Simulation summary

1. La2Si3O9 [P63/m], Al substituting for Si, 1 in 6: LDA unit cell dimension a 6.655 Å, c 10.07 Å, average distance from the impurity site to the 4 nearest atoms 1.752 Å, volume change per atom -0.405 %
2. PtNiSi$_{2}$ [P4mm]: PBEsol unit cell dimension a 3.262 Å, c 4.844 Å, crystal density 9.987 g cm⁻³, average nearest-neighbor distance ⟨d$_{NN}$⟩ 2.348 Å, shortest interatomic distance 2.300 Å